transition-state theory on r²SCAN+rVV10 predicts that the reaction W-O + H2O → W-OH + H-O of one molecule with one W-O bond in amorphous WO₃ network (local geometry of one site selected for a low transition state: W–O 1.76 Å, W–O–W 126°, 5 O nearest neighbours at the attacked W, 2 W at the leaving O) (remark: not checked against measurements; a learned potential made the glass; other bonds change too; its cells are open ones, with large voids; may be several orders of magnitude too high; the search is unsure in glasses with a metal; no tunnelling or back reaction) has a decadic logarithm of the rate coefficient in s⁻¹ for a molecule in the site neighbouring the bond at 25 °C of 8.3 and a log10(r/s⁻¹) for the per-bond rate r at 25 °C and an equilibrium gas pressure of 1 bar of 8.3.
BEEF-vdW + harmonic transition-state theory on rescaled rev-vdW-DF2 geometries and vibrations predicts that S diffusion toward the bulk at the Ti(0001) surface (sulfur at 1.9 atoms per nm², moving from its lowest energy minimum at depths up to 2.15 Å to its lowest at depths of 2.15 to 4.3 Å) (remark: not checked against measurements; magnetic, but relaxed without spin) has a log10 k (k in s⁻¹) at 200 °C of -1.6, a log10 k (k in s⁻¹) at 300 °C of 0.9 and a log10 k (k in s⁻¹) at 400 °C of 2.7.